Compound & Space group & System & Functional & Volume [Å³ per atom] \\
\hline
Cs2RbKF4 & P2/m & - & PET-MAD-S 1.6+D3(BJ) (machine-learned potential) & 23 \\
hexagonal Sb$_{2}$Te & - & +1% biaxial strain in the (0001) plane & rev-vdW-DF2 & 32 \\
Ga$_{4}$BAs$_{5}$ & R3m, No. 160 & - & DFT-r2SCAN & 21 \\
Sr$_{6}$AsN & C2/m, No. 12 & - & CHGNet 0.3.0 (machine-learned potential) & 41 \\
PdNb & P4/nmm, No. 129 & - & DFT-HSE06 & 16 \\
ordered Ba$_{0.5}$Sr$_{0.5}$CO$_{3}$ & Pm, No. 6 & - & WC & 14 \\
InScSb$_{2}$S$_{6}$ & R3m, No. 160 & +3% biaxial strain in the (0001) plane & rVV10 & 25 \\
Pt$_{5}$Ir & P4/mmm, No. 123 & - & DFT-PBEsol & 15 \\
Rb2NaCaF6 & Fm-3m & - & AM05 & 18 \\
Cd$_{6}$SeTe$_{5}$ & P3m1, No. 156 & - & DFT-PBEsol & 33 \\
AlGa$_{2}$Sb$_{3}$ & P31m, No. 157 & - & DFT-PBEsol & 29 \\
GaAl2N3 & Imm2 & -1% biaxial strain in the (001) plane & PET-MAD-S 1.6+D3(BJ) (machine-learned potential) & 11 \\